Calculated properties

Calculations on wide sample 6 of the Si/amorphous Ti0.50Si0.50 interface with B in place of Si at site 5 of layer 1 (surrounded by 1 Ti and 4 Si) with r²SCAN (VASP, relaxed) yield a segregation energy from the bulk of -0.58 eV, a shift of the electron barrier of 0.099 eV and a volume added by the dopant of -9.98 Å³.

With HSE06 + spin-orbit coupling, we obtain for Se for Ge in plane 1 (site 7, with 3 Ti, 2 Ge and 1 Si as neighbours) at a contact of amorphous Ti0.50(Si,Ge)0.50 on Si0.5Ge0.5, wide sample 3 a segregation energy from the bulk of -1.97 eV and a shift of the electron barrier of -0.08 eV.

Calculations on substitutional As on Ge site 5 (3 Ti, 2 Ge and 1 Si neighbors) in the amorphous Ti0.33(Si,Ge)0.67 contact film on Si0.5Ge0.5 (sample 4) with r²SCAN (VASP, relaxed) yield a segregation energy from the bulk of -1.19 eV, a shift of the electron barrier of -0.062 eV and a volume added by the dopant of -0.636 Å³.

Calculations on the arsenic atom replacing silicon at film site 23, with 7 titanium and 2 silicon neighbours, in wide sample 7 of an amorphous Ti0.50Si0.50 contact to silicon with r²SCAN (VASP, relaxed) yield a segregation energy from the bulk of -0.26 eV, a shift of the electron barrier of 0.01 eV and a volume added by the dopant of 3.39 Å³.

Calculations on the boron impurity in a cavity of the amorphous Ti0.50(Si,Ge)0.50 overlayer at its contact with the Si0.5Ge0.5 substrate (site 2, neighbouring 3 Ti, 2 Ge and 4 Si, sample 16) with HSE06 + spin-orbit coupling yield a segregation energy from the bulk of -0.52 eV and a shift of the electron barrier of -0.120 eV.

With HSE06 + spin-orbit coupling, we obtain for the Se impurity occupying Si site 1 in the amorphous Ti0.50Si0.50 contact film on Si (sample 13, neighbouring atoms: 3 Ti and 3 Si) a segregation energy from the bulk of -2.55 eV and a shift of the electron barrier of -0.074 eV.

With HSE06 + spin-orbit coupling, we obtain for the In-doped a-Ti0.33Si0.67/Si contact (sample 2, dopant on Si site 1 in plane 4, with 4 Si neighbors) a segregation energy from the bulk of -0.24 eV and a shift of the electron barrier of 0.454 eV.

With r²SCAN (VASP, relaxed), we obtain for the Al impurity occupying Si site 5 in the amorphous Ti0.50Si0.50 contact film on Si (sample 6, neighbouring atoms: 6 Ti and 2 Si) a segregation energy from the bulk of -0.48 eV, a shift of the electron barrier of 0.031 eV and a volume added by the dopant of 0.816 Å³.

Calculations on P for Si in the film (site 1, with 3 Ti and 3 Si as neighbours) at a contact of amorphous Ti0.50(Si,Ge)0.50 on Si0.5Ge0.5, sample 14 with HSE06 + spin-orbit coupling yield a segregation energy from the bulk of -1.07 eV and a shift of the electron barrier of -0.091 eV.

Calculations on S substituting for Si in atomic layer 1 of the interface between amorphous Ti0.50Si0.50 and Si (site 2, coordinated by 2 Ti and 3 Si, sample 13) with HSE06 + spin-orbit coupling yield a segregation energy from the bulk of -1.61 eV and a shift of the electron barrier of -0.190 eV.

With HSE06 + spin-orbit coupling, we obtain for Ga for Si in plane 1 (site 1, with 2 Ti and 4 Si as neighbours) at a contact of amorphous Ti0.50Si0.50 on Si, sample 6 a segregation energy from the bulk of -1.02 eV and a shift of the electron barrier of 0.165 eV.

With HSE06 + spin-orbit coupling, we obtain for B_i in the a-Ti0.50Ge0.50 layer of a contact to Ge (site 1, coordination 3 Ti + 5 Ge, sample 2) a segregation energy from the bulk of -0.02 eV and a shift of the electron barrier of 0.07 eV.

Calculations on As substituting for Si in atomic layer 1 of the interface between amorphous Mo0.33Si0.67 and Si (site 2, coordinated by 2 Mo and 3 Si, sample 1) with r²SCAN (VASP, unrelaxed) yield a segregation energy from the bulk of -0.28 eV and a shift of the electron barrier of -0.065 eV.

With r²SCAN (our DFT code, on VASP's structure, force limit: 0.1, k points: 4), we obtain for substitutional C on the Ge site coordinated by 5 Ti and 1 Ge (site 1) in an amorphous Ti0.50(Si,Ge)0.50 contact layer on Si0.5Ge0.5 (sample 13) a segregation energy from the bulk of -0.86 eV and a shift of the electron barrier of 0.220 eV.

Calculations on Si-site As at the junction of amorphous Ni0.50(Si,Ge)0.50 with Si0.5Ge0.5 (sample no. 4, layer 5, site no. 2, local environment: 3 Ge, 1 Si) with HSE06 + spin-orbit coupling yield a segregation energy from the bulk of -0.73 eV and a shift of the electron barrier of -1.065 eV.

With HSE06 + spin-orbit coupling, we obtain for sample 2 of the contact of amorphous Ti0.62(Si,Ge)0.38 on Si0.5Ge0.5 with Ge replaced by Al at plane 3, site 4 (3 Ge and 1 Si neighbours) a segregation energy from the bulk of -0.7 eV and a shift of the electron barrier of 0.497 eV.

Calculations on the a-Ti0.50(Si,Ge)0.50/Si0.5Ge0.5 interface with S replacing Si in the amorphous film (site 1, neighboring 3 Ge and 1 Si, wide sample 1) with HSE06 + spin-orbit coupling yield a segregation energy from the bulk of -2.49 eV and a shift of the electron barrier of -0.203 eV.

With HSE06 + spin-orbit coupling, we obtain for Sb for Si in plane 1 (site 3, with 4 Co and 2 Si as neighbours) at a contact of amorphous Co0.50Si0.50 on Si, sample 2 a segregation energy from the bulk of -1.04 eV and a shift of the electron barrier of -0.260 eV.

Calculations on P for Si in plane 1 (site 1, with 4 Si as neighbours) at a contact of amorphous Ti0.33Si0.67 on Si, sample 3 with r²SCAN (our DFT code, unrelaxed) yield a segregation energy from the bulk of -0.41 eV and a shift of the electron barrier of -0.381 eV.

Calculations on C substituting for Si in atomic layer 1 of the interface between amorphous Ti0.50Si0.50 and Si (site 3, coordinated by 2 Ti and 3 Si, sample 4) with HSE06 + spin-orbit coupling yield a segregation energy from the bulk of -0.71 eV and a shift of the electron barrier of -0.021 eV.

Calculations on the Sn-doped a-Mo0.33Si0.67/Si contact (sample 2, dopant on Si site 2 in plane 3, with 4 Si neighbors) with HSE06 + spin-orbit coupling yield a segregation energy from the bulk of 0.09 eV and a shift of the electron barrier of -0.008 eV.

Calculations on Sn for Si in plane 4 (site 3, with 4 Si as neighbours) at a contact of amorphous Ni0.50Si0.50 on Si, sample 4 with HSE06 + spin-orbit coupling yield a segregation energy from the bulk of 0.02 eV and a shift of the electron barrier of -0.032 eV.

With HSE06 + spin-orbit coupling, we obtain for Sb substituting for Si in atomic layer 2 of the interface between amorphous Ti0.62Si0.38 and Si (site 4, coordinated by 1 Ti and 4 Si, sample 2) a segregation energy from the bulk of -0.7 eV and a shift of the electron barrier of -0.274 eV.

Calculations on Ga for Si in plane 3 (site 4, with 4 Si as neighbours) at a contact of amorphous Co0.50Si0.50 on Si, sample 3 with r²SCAN (our DFT code, on VASP's structure) yield a segregation energy from the bulk of -0.38 eV and a shift of the electron barrier of 0.500 eV.